Simulation summary

| formula | symmetry | case | method | remark | result |
|---|---|---|---|---|---|
| tetragonal Zn2GeTe4 | I-42m, no. 121 | - | r²SCAN and r²SCAN+rVV10 | signs depend on the cell's orientation | ions' part of the Pockels coefficient (r41) 0.04 pm/V; ions' part of the Pockels coefficient (r63) -0.45 pm/V |
| monoclinic BaS2F10 | C2/c, no. 15 | - | r²SCAN+rVV10 | - | mean on site force constant (Ba) 96 N/m; mean on site force constant (S) 526 N/m; mean on site force constant (F) 145 N/m |
| NdS2 | P21/c | at 600 K | DFT (r2SCAN) | - | lattice thermal conductivity 1.6 W/(m K); isotopically pure lattice thermal conductivity 1.6 W/(m K); lattice thermal conductivity in 100 nm grains 1.3 W/(m K); lattice thermal diffusivity 0.87 mm²/s; isochoric heat capacity 1.83 MJ/(m³ K); heat capacity weighted anharmonic linewidth percent of frequency 4.1 |
| Mg3TiO2(BO3)2 | Pmc21 | electrons | HSE06 + spin-orbit coupling | - | Seebeck coefficient at 900 K (doping 1e+18 per cm³) -774 μV/K; Seebeck coefficient at 900 K (doping 1e+19 per cm³) -576 μV/K; Seebeck coefficient at 900 K (doping 1e+20 per cm³) -378 μV/K; Seebeck coefficient at 900 K (doping 1e+21 per cm³) -177 μV/K |
| triclinic Ag2S2O7 | P-1, no. 2 | holes | HSE06 + spin-orbit coupling | The holes are so heavy that they may hop rather than move in bands, which the calculation assumes | Seebeck coefficient at 300 K (doping 1e+18 per cm³) 723 μV/K; Seebeck coefficient at 300 K (doping 1e+19 per cm³) 525 μV/K; Seebeck coefficient at 300 K (doping 1e+20 per cm³) 328 μV/K; Seebeck coefficient at 300 K (doping 1e+21 per cm³) 142 μV/K |
| monoclinic ordered Hf0.5Zr0.5O2 | P21/c, no. 14 | for T = 300 K | DFT (r2SCAN) | - | median free path (heat carriers) 32 nm; median speed (heat carriers) 3.4 km/s; median lifetime (heat carriers) 10 ps |
| La2OTe2 | Ibam | holes | r²SCAN + spin-orbit coupling | The undoped crystal's own electrons and holes change the coefficient by 10 μV/K or more up to 10¹⁸ per cm³ at 600 K and up to 10¹⁹ at 900 K, and the second set's often at heavier doping and lower temperature too. Those values, of which some even have their sign reversed, hang on the gap, and on giving electrons and holes the same relaxation time. r2SCAN usually makes a gap too narrow. HSE06 gives these bands a gap of 0.59 eV | highest power factor over relaxation time (300 K) 3.0 ×10¹⁰ W/(m K² s); highest power factor over relaxation time (600 K) 9.2 ×10¹⁰ W/(m K² s); highest power factor over relaxation time (900 K) 17 ×10¹⁰ W/(m K² s) |
| triclinic BiMn(BO3)2 | P-1, no. 2 | - | r²SCAN+U | - | mean phonon frequency (Bi) 92 cm-1; mean phonon frequency (Mn) 276 cm-1; mean phonon frequency (B) 880 cm-1; mean phonon frequency (O) 476 cm-1 |
| rhombohedral strontium bismuth rhodium oxide Sr3BiRhO6 | R-3c, no. 167 | for T = 300 K | DFT (r2SCAN) | - | frequency below which heat is carried (50%) 51 cm-1; frequency below which heat is carried (90%) 168 cm-1 |
| Cu2Al2Se3S | C2 | - | DFT (r2SCAN) | - | strongest Raman line 247 cm-1; strongest Raman line percent of area 32; strongest Raman line efficiency 940 ×10⁻⁹ per cm per sr; total Raman efficiency 2900 ×10⁻⁹ per cm per sr; mean electronic permittivity 6.71 |
| tetragonal potassium praseodymium telluride KPrTe4 | P4/nbm, no. 125 | - | r²SCAN+rVV10 | - | highest phonon frequency 181 cm-1; mean phonon frequency 98 cm-1; Debye temperature of the mean phonon frequency 188 K; widest phonon gap 18 cm-1; zero point energy 18.2 meV/atom; isochoric specific heat at 298 K 0.212 J/(g K) |
| cubic CaPo | Fm-3m, no. 225 | - | r²SCAN+rVV10 and r²SCAN | - | strongest infrared line 149 cm-1; strongest infrared line's intensity 490 km/mol; total infrared intensity 490 km/mol; highest polar longitudinal frequency 199 cm-1 |